We ran dielectric-dependent range-separated hybrid r²SCAN on Ti_ads on the S surface of free-standing monolayer 2H-WSSe (Janus) and found that its equilibrium charge state at midgap is 0.00 e, its most positive thermodynamically stable charge is 2 e and its most negative stable charge state is 0.00 e. We ran HSE06 (partly with r²SCAN force constants) + T-matrix and Boltzmann transport on a substitutional boron impurity at the gallium site in gallium antimonide (neutral, defect concentration 1 × 10²⁰ cm⁻³) (remark: the same calculation in r2SCAN missed its lab check) and found that its lattice thermal conductivity (T = 300 K, boundary mean free path Λ_b = 20 nm) is 3.99 W m⁻¹ K⁻¹, its lattice thermal conductivity (T = 300 K, boundary mean free path Λ_b = 100 nm) is 8.58 W m⁻¹ K⁻¹ and its lattice thermal conductivity (T = 300 K, boundary mean free path Λ_b = 1000 nm) is 17.8 W m⁻¹ K⁻¹. When a substitutional boron impurity at the gallium site in corundum-type gallium(III) oxide (at the chemical-potential limit giving the lowest formation energy, Δμ(B) = -1.53 eV, Δμ(Ga) = -0.17 eV (elemental references)) is calculated with r²SCAN with HSE06 band edges (remark: an unsure finite-size correction; not checked against measurements), the charge-state +4 formation energy (E_F at the VB maximum) is -1.34 eV. We ran scalar-relativistic MP2 on an isolated pair of neutral Zn and Te atoms (lowest electronic state found, relative to the separate atoms) (remark: not checked against measurements) and found that its energy relative to the separated atoms at R = 0.7 Å is 738.7 eV, its energy relative to the separated atoms at R = 0.8 Å is 450.1 eV, its energy relative to the separated atoms at R = 0.9 Å is 272.6 eV, its energy relative to the separated atoms at R = 1 Å is 165.5 eV, its energy relative to the separated atoms at R = 1.1 Å is 102.0 eV and its energy relative to the separated atoms at R = 1.2 Å is 63.90 eV. When a Ga atom (bonded to 4 O; 3.04 Å from the defect) at interstitial H (charge -1; as H on metal; nearest metals Ga at 1.7 Å, Zn at 1.7 Å, In at 3.0 Å, Ga at 3.0 Å and In at 3.2 Å) in amorphous In-Ga-Zn oxide (In:Ga:Zn = 2:2:1) is calculated with r²SCAN (remark: such values missed their lab check; a learned potential made the glass; usually not the lowest form at this charge; includes a lasting rearrangement of the glass), the ⁷¹Ga C_Q is -18.2 MHz and the quadrupolar asymmetry parameter η_Q is 0.87. We ran scalar-relativistic r²SCAN on the Be–Zr pair (neutral atoms, isolated) (lowest-energy state found, ratio of the interatomic potential to the unscreened nuclear repulsion) (remark: not checked against measurements; r2SCAN's free Zr atom has a configuration that isn't the lowest in CCSD(T)) and found that its screening function at an interatomic distance of 1.3 Å is 0.00508, its screening function at an interatomic distance of 1.4 Å is 0.00370, its screening function at an interatomic distance of 1.5 Å is 0.00271, its screening function at an interatomic distance of 1.6 Å is 0.00194, its screening function at an interatomic distance of 1.8 Å is 0.000685 and its screening function at an interatomic distance of 2 Å is -0.000309. We ran B2GP-PLYP-D3(BJ)//ωB97X-D3(BJ) on the gas-phase dissociative electron attachment e⁻ + GaMe(O2CH) → Ga(O2CH)⁻ (rearranged) + CH3 (remark: not checked against measurements) and found that its thermochemical reaction threshold ΔE(0 K) is 0.92 eV. When a Cl atom (bonded to Mo; one of 2 alike) of intact adsorbed MoO2Cl2 on clean GaAs(110) (areal coverage of 0.74 per square nanometer) is calculated with r²SCAN on r²SCAN+rVV10 geometries, the Bader charge on Cl in the ground state is -0.54 e and the range (max − min) of Cl 2p3/2 shifts over like atoms in the initial-state approximation is 0.31 eV. When the reaction [C4H11N]* + MoO2Cl2 → [C4H11N]·MoO2Cl2 at a full inhibitor layer of butylamine (bound by BuNH2 → C4H11N*; 1.7 per nm²) on amorphous Si3N4 with 4.3 NH2 and 4.3 NH per nm² (1.16 nm² cell) is calculated with r²SCAN+rVV10 (remark: not checked against measurements; its edge-sharing tetrahedra may be unusually reactive; one patch of a glass that a learned potential made; the slab has a lower form), the E(adsorbed products) − E(separated reactants) is -1.55 eV and the ΔE_rxn (separated reactants → separated products) is -0.37 eV. When O substituting for one Si atom at a depth of 2.1 Å in Sc-terminated ScSi(010) (axes c < a < b, O relaxes off the site) is calculated with rev-vdW-DF2 (remark: this method missed its lab check on pure metals), the substitution energy ΔE_sub (O reservoir: H2O gas minus H2, Si reservoir: solid Si) is -0.18 eV and the E_seg (vs. equivalent site 5.4 Å deep, negative when this site is preferred) is -0.25 eV. We ran ωB97M-V//ωB97X-D3(BJ) on the gas-phase dissociative ionization e⁻ + Hf(NMe2)(OMe) → Hf(NMe2) + OCH3⁺ (rearranged) + 2 e⁻ (remark: not checked against measurements) and found that its thermochemical reaction threshold ΔE(0 K) is 12.26 eV. When CH3Br adsorbed on Si-terminated Mo3Si(110) is calculated with rev-vdW-DF2 (remark: this method missed its lab check), the ΔE_ads (negative for stable adsorption) is -0.60 eV and the formation energy relative to CH4(g), HBr(g) and H2(g) is 0.16 eV.